Calculated properties

DFT-r2SCAN run on KFeS2 in C2/c finished: m_h* along the heaviest direction = 6.11 m_0, splitting between the top two valence bands at the VBM = 0.35 eV, closest approach in energy of the next band to the lowest conduction band in the vicinity of the CBM = 0.04 eV, minimum energy spacing between the highest and second-highest valence bands near the band edge = 0.21 eV